{"compound": "oxygen vacancy close to the interface between amorphous SiO₂ and (2̄01) β-Ga₂O₃", "system": "6.1 Å into the β-Ga2O3 from interface 1, at a site bonded to 4 Ga", "method": "r2SCAN", "remark": "one site in one model; not converged with the cell's size; the same calculation in HSE06 missed its lab check", "(+2/0) charge-state transition level above the valence-band edge of β-Ga₂O₃ [eV]": 2.40}
{"compound": "β-Si₃N₄(0001) with respective NH₂ and NH surface densities of 6.0 and 6.0 nm⁻²", "system": "reaction Ga-N-H* + AlCl3 → Ga-N-AlCl2* + HCl (next cycle's ligand exchange; following N-H* + GaMe3 → N-GaMe2* + CH4 and then N-GaMe2* + NH3 → N-GaMe(NH2)* + CH4 and then N-GaMe(NH2)* + NH3 → N-Ga(NH2)2* + CH4; the grafted Ga is bonded to one N and one NH2 of the surface), 1.50 nm² cell", "method": "r²SCAN+rVV10", "remark": "other bonds change too", "vacuum-aligned highest occupied eigenvalue of the slab in the final state without any gas-phase product [eV]": -4.87, "energy of the slab's lowest unoccupied state relative to the vacuum level after reaction and removal of any gas-phase product [eV]": -1.39, "reaction-induced change in the cell's outward surface dipole, with any gaseous byproduct removed, relative to the surface before the step [e Å]": -0.42}
{"compound": "diamond cubic Si", "system": "pair made of Bi at a substitutional site and Te at a substitutional site (Bi_Si–Te_Si), charge 0, spin 1/2, about C3v symmetry, nucleus: Si with 4 Si at 2.36 Å, 4.48 Å from the atom with the most spin, mean of 3 alike, the higher in isotropic coupling's size of 2 such", "method": "PBEsol on HSE06 geometries", "remark": "probably depends on the cell's size; the isotropic part lacks core polarization", "²⁹Si isotropic hyperfine coupling constant [MHz]": -24.2, "silicon-29 dipolar hyperfine coupling constant (A∥ − A_iso)/2 [MHz]": 0.10}
{"compound": "amorphous In-Ga-Zn oxide (In:Ga:Zn = 2:1:1)", "system": "metal atom (of those within 4 Å) whose 1s level changes most at an O vacancy (charge +2)", "method": "HSE06 ΔSCF on r²SCAN geometries", "remark": "not checked against measurements; a learned potential made the glass; without the cell's charged background, about 0.2 eV higher per unit of positive charge; most sites include a lasting rearrangement of the glass", "average Ga 2p binding energy shift for 5 sites occupied by Ga, with respect to the Ga average in the defect-free film [eV]": 0.42, "minimum Ga 2p core-level shift (CLS) across 5 Ga sites, referenced to the mean Ga binding energy in the defect-free film [eV]": -0.15, "XPS binding-energy shift of Ga 2p from the gallium average in the defect-free film (highest value among 5 sites where the probed atom is Ga) [eV]": 0.98}
{"compound": "a-InGaZnO₄ with OH (reconstructed), OH → Br at 3.4 nm⁻²", "system": "recoil ejection of Zn from the surface, kick along the outward normal to the Zn atom, which has 3 Zn-O and 1 Zn-Br bonds to the surface and lies 1.80 Å below the highest atom, 1.16 nm² cell at 0 K", "method": "RPBE on r²SCAN geometries", "remark": "not checked against measurements; a learned potential made the glass", "energy cost of removing a neutral zinc atom with all atomic positions fixed [eV]": 5.66}
{"compound": "gaseous InH2(OiPr)", "system": "name: dihydrido(isopropoxo)indium", "method": "G0W0@ωB97X-D3(BJ)//ωB97X-D3(BJ)", "electron binding energy of occupied level 1, numbered downward from the highest with degenerate levels taken together [eV]": 9.6}
{"compound": "non-crystalline Ga-Zn oxide of metal composition Ga:Zn = 1:5", "system": "Zn atom (bonded to 4 O; 2.86 Å from the defect) at interstitial H (charge +1; as a hydroxyl; nearest metals Zn at 2.4 Å, Zn at 2.5 Å, Zn at 2.6 Å, Zn at 2.8 Å and Zn at 2.8 Å)", "method": "r2SCAN", "remark": "not checked against measurements; a learned potential made the glass; without the cell's charged background, about 0.2 eV higher per unit of positive charge; with the core hole its sign may differ", "initial-state ΔBE(Zn 1s) vs. the Zn mean in the defect-free film [eV]": -0.13, "change in the atom's initial-state Zn 1s binding energy on introducing the defect [eV]": 0.17}
{"compound": "Ge on Si's site near the interface of SiO2 on Si0.5Ge0.5(001) strained to Si", "system": "2.2 Å into the amorphous SiO2 from interface 1, at a site bonded to 4 O, Fermi level at the VBM of Si0.5Ge0.5, against Ge and Si", "method": "HSE06", "remark": "one site in one model; not checked against measurements", "ΔE_f, charge state 0 [eV]": 3.70}
{"compound": "hexagonal La₂O₃", "space_group": "P3̄m1", "system": "Sb substituting for La (Sb_La), net spin 1 μB at charge +1 and 0 μB at charge 0", "method": "HSE06", "remark": "one charge is never the lowest (negative U); such values missed their lab check", "spectral width of the emission at T = 0 K (e⁻ capture, initial q = +1) [eV]": 0.54}
{"compound": "bare NiSi(010), in the setting Pnma, whose b is the shortest axis", "system": "I atom (bonded to Si, and to Ni of the surface) of intact adsorbed SiI4, coverage 0.89 per nm²", "method": "PBEsol ΔSCF on r²SCAN+rVV10 geometries", "remark": "its lab check passed, but had no case like this; the thin slab distorts; the surface is metastable, as it has a lower form; partly dissociated, with a bond stretched by over 18%; at best metastable, as a reacted form is lower", "binding energy of the I 3d5/2 photoemission line (zero at the Fermi level, calibrated using one measured line) [eV]": 619.65}
{"compound": "O vacancy near the interface of orthorhombic Hf₀.₅Zr₀.₅O₂(100) on amorphous Al₂O₃", "system": "5.8 Å into the orthorhombic Hf0.5Zr0.5O2 from interface 2, at a site bonded to 2 Hf + 1 Zr, Fermi level at the VBM of orthorhombic Hf0.5Zr0.5O2, against O2 molecules", "method": "r2SCAN", "remark": "one site in one model; not checked against measurements", "ΔE_f, charge state +2 [eV]": 0.43, "ΔE_f, charge state +1 [eV]": 3.37, "ΔE_f, charge state 0 [eV]": 6.75}
{"compound": "missing Ge atom close to the HfO₂/Ge(001) heterointerface", "system": "3.2 Å into the Ge from interface 1, the upper (001) face of Ge against HfO2, at a site bonded to 4 Ge", "method": "HISS", "remark": "one site in one model; includes a wider rearrangement of the stack; an unsure charge correction; the same calculation in HSE06 missed its lab check", "effective U for charge state +3 [eV]": 0.21, "effective U for charge state +2 [eV]": 0.49, "effective U for charge state +1 [eV]": 0.56}
{"compound": "interstitial Ni in amorphous In₂O₃", "system": "charge -1, Fermi level at mid-gap, mean over cells' lowest sites", "method": "HSE06 on r²SCAN geometries", "remark": "not checked against measurements; a learned potential made the glass; charge or spin leaves the guest in some cells; an electronic state is unsure", "E_sol (ref. free Ni atom) [eV]": -2.36}
{"compound": "a-In–Ga–Zn–O with cation ratio In:Ga:Zn = 3:1:2", "system": "12 O atoms (those within 4 Å of the defect) at an O vacancy (charge +2; the missing O was bonded to 1 In, 1 Ga and 1 Zn; nearest metals Zn at 1.8 Å, Ga at 2.0 Å, In at 2.6 Å, In at 3.3 Å and In at 3.4 Å)", "method": "r2SCAN", "remark": "not checked against measurements; a learned potential made the glass; the structure isn't a minimum in HSE06; without the cell's charged background, about 0.2 eV higher per unit of positive charge", "average O 1s XPS binding-energy shift (initial-state approximation, referenced to the same atoms without the defect) [eV]": 0.11}
{"compound": "aqueous-phase reaction Si(OH)₃-Si(SiH₃)(GeH₃)₂ + HF₂⁻ (Si–Si cleavage, SiGe cluster model)", "system": "3 further explicit waters, etchant at 1 mol/L, associative path", "method": "r²SCAN-D4/SMD//B3LYP-D4", "remark": "this method missed its lab check", "free energy of activation ΔG_act (25 °C, max. rise from reactants or any prior minimum) [kJ/mol]": 52.2, "log10 of the reaction rate per bond in 1/s from the Eyring equation at 25 °C with 1 M etchant": 3.6}
{"compound": "c-BN", "system": "pair made of C substituting for B and C substituting for B (C_B–C_B), in its lowest form at each charge", "method": "HSE06", "remark": "not checked against measurements", "V_rel (q = +1, E_F = VBM) [Å^3]": -0.2, "relaxation volume ΔV_rel of the +1 charge state, Fermi energy at the conduction band edge [Å^3]": 0.4, "lower bound over defect orientations of the formation energy change per unit tensile biaxial strain in the (001) plane, charge +1, Fermi level at VBM [meV/%]": -20, "maximum dE_f/dε over defect orientations for biaxial tensile strain in the (001) plane, q = +1, E_F at the VBM [meV/%]": 19, "dE_f/dε for uniaxial stress ∥ [110] (ε > 0 in tension, q = +1, E_F = E_VBM, min. over orientations) [meV/%]": -91, "maximum strain derivative of the defect formation energy over orientations, uniaxial tension along [110], charge state +1, Fermi level at the VBM [meV/%]": 79}